At the r2SCAN+rVV10 level, the Ir_Rh defect (next to 8 Rh and 4 V) in tetragonal GaRh6V (space group P4/mmm) (1 out of 24) shows an energy of substitution of -0.2 eV.